r²SCAN predicts that CeRhIrGe₂ (P4/nmm) has a density of electronic states at ε_F of 0.66 per eV per atom. r²SCAN predicts that Y₂TiPt₃Ge₄ (P4̄m2) (remark: metallic, and in good metals electrons carry most of the heat) has a bulk modulus divided by modulus of rigidity of 3.91, a longitudinal acoustic velocity of 4.32 km s⁻¹, a v_t of 1.89 km s⁻¹, an average sound velocity of 2.13 km s⁻¹, a θ_Debye of 240 K and a theoretical minimum κ_L of 0.64 W/mK. r²SCAN gives CaNi4Ga (Cmmm) a calcium 3d density of states at the Fermi energy per eV per calcium atom of 0.13, a nickel 3d density of states at the Fermi energy per eV per nickel atom of 0.78, a gallium 4s density of states at the Fermi energy per eV per gallium atom of 0.072 and a gallium 4p density of states at the Fermi energy per eV per gallium atom of 0.23. r²SCAN gives La₅Ir₂Au (I4/mcm) a net magnetic moment μ of 0.10 μB/atom. r2SCAN+U gives ErCrTeO₆ (P3̄1c) an incompressibility of 169 GPa. r2SCAN+U gives SrCr(AsO₄)₂ (C2/m) a VB1–VB2 splitting in the spin channel of the VBM of 0.23 eV. r2SCAN+rVV10 predicts that LaY₂Sb₃ (Immm) has an average Bader volume of La of 23.4 Å^3, an average Bader volume of Y of 17.3 Å^3 and an average Bader volume of Sb of 43.3 Å^3. r2SCAN+rVV10 gives CuHg2GaSe4 (I-42m) a gallium 4p occupation number per atom of 1.7, a selenium 4p occupation number per atom of 4.8 and an occupied Se 4p band centre relative to E_F of -3.28 eV. r2SCAN+rVV10 gives RbLaZnS₃ (Cmcm) an unsigned quadrupole coupling constant (QCC) of La of 41.3 MHz, a position of the highest-frequency peak in the lanthanum NQR spectrum of 8.82 MHz, a main component V_zz of the EFG tensor at Zn of -5.51 ×10²¹ V/m², an asymmetry parameter of the electric field gradient at Zn of 0.07, an unsigned quadrupole coupling constant (QCC) of Zn of 16.3 MHz and a position of the highest-frequency peak in the zinc NQR spectrum of 4.87 MHz. r²SCAN gives MnCu₅Au₄ (C2/m) an average volume per atom of 14.3 Å³/atom. r²SCAN gives Ba₃NpHf₂O₉ (P3̄m1) a shortest Hf–O bond length of 2.07 Å, a shortest Np–O bond length of 2.22 Å and a shortest Ba–O bond length of 2.98 Å. r2SCAN+rVV10 shifted to the HSE06 gap gives C₁₄H₁₄S₂ (P2₁/c) an energy at which direct absorption first reaches 1 per micrometre of 4.23 eV, a computed E_onset − E_g of 0.00 eV, an energy at which direct absorption first reaches 10 per micrometre of 4.54 eV, an optical absorption coefficient for vertical transitions at a wavelength of 589 nm of 0.00 per μm and a theoretical maximum power conversion efficiency of a 0.5 μm thick solar cell from direct absorption of 0.0 %. r²SCAN predicts that Co₄ZnGa₅ (P4/mmm) has a worst-axis ρ_0λ of 48.1 ×10⁻¹⁶ Ω m². r2SCAN + SOC gives CaCoTeO6 (C2) a MAE density of 0.31 MJ/m³, a MCA energy of 0.21 meV per magnetic atom and a spin magnetization μ₀M of 0.11 T. r²SCAN predicts that BaCu₂Si (Cmcm) has an average interband contribution to Im(ε) in the 800–2500 nm range of 22. r2SCAN+rVV10 predicts that PdPtBi₆ (R3̄) has a main component V_zz of the EFG tensor at Pd of 2.49 ×10²¹ V/m², an asymmetry parameter of the electric field gradient at Pd of 0.00, an unsigned quadrupole coupling constant (QCC) of Pd of 39.8 MHz, a position of the highest-frequency peak in the palladium NQR spectrum of 11.9 MHz, a main component V_zz of the EFG tensor at Bi of -21.3 ×10²¹ V/m² and an asymmetry parameter of the electric field gradient at Bi of 0.49.